Calculated properties

| Formula | Symmetry | Case | Theory | Density of states N(E) averaged over approximately EF ± 0.4 eV [states/eV per atom] | Strain energy [meV atom⁻¹] | Average in-plane stress (tensile positive) [GPa] |
|---|---|---|---|---|---|---|
| ordered NbW0.5Mo0.5S4 | Pmm2, #25 | +1% biaxial strain in the (010) plane | r2SCAN+rVV10 | 0.356 | 3.075 | 2.706 |